First-principles data

Formula, System, Theory, Remark, Shift of the conduction band edge on doping (aligned at the host's cores) [eV], Spectral weight kept by the conduction band edge [%], Share of the conduction band edge on Ce [%], Spin splitting of the conduction band edge (minority minus majority) [eV]
"α-Ga2O3:Ce (R-3c) with Ce_Ga on 3.12% of Ga sites, 1.3×10²¹ cm⁻³", "periodically doped with neutral impurities, r2SCAN cell parameters from before doping, excluding SOC", r²SCAN, "not checked against measurements; dopant states pin the Fermi level, so the carrier count is an estimate", 0.129, 92, 0.7, 0.005